We ran r2SCAN+rVV10 on triclinic BiAl2Se5 (space group P1, No. 1) and found that its theoretical density is 4.97 g/cm^3, its energy above the convex hull of competing phases is 47 meV atom⁻¹ and its E_coh per atom is 3.66 eV/atom. When monoclinic SbS2F6 (space group P2_1/c, No. 14) is calculated with r2SCAN+rVV10, the theoretical density is 3.56 g/cm^3, the energy above the convex hull of competing phases is 10 meV atom⁻¹ and the E_coh per atom is 3.46 eV/atom. When MgScGaO4 (space group P4122) is calculated with r2SCAN+U, the theoretical density is 4.33 g/cm^3. We ran rev-vdW-DF2 on monoclinic Si2Te3 (space group C2/c, No. 15) and found that its theoretical density is 4.55 g/cm^3 and its energy above the convex hull of competing phases is -11 meV atom⁻¹. Experimentally, Si2Te3 (hexagonal, P-31c) has a density of 4.5 g/cm³. When tetragonal CaCuO2 (space group I4_1/amd, No. 141) is calculated with r2SCAN+U, the theoretical density is 4.97 g/cm^3 and the energy above the convex hull of competing phases is 88 meV atom⁻¹. When trigonal La2Ga2O3 (space group P-3m1, No. 164) (no spin) is calculated with r2SCAN, the theoretical density is 6.42 g/cm^3, the E_coh per atom is 5.56 eV/atom and the total density of states (TDOS) at EF is 0.116 per eV per atom. We ran r2SCAN on trigonal Ba2Ir2S5 (space group P3, No. 143) and found that its theoretical density is 6.08 g/cm^3, its energy above the convex hull of competing phases is 139 meV atom⁻¹, its E_coh per atom is 4.91 eV/atom and its total density of states (TDOS) at EF is 0.16 per eV per atom. We ran r2SCAN+rVV10 on triclinic SrBiVO5 (space group P1, No. 1) and found that its theoretical density is 5.89 g/cm^3 and its E_coh per atom is 5.49 eV/atom.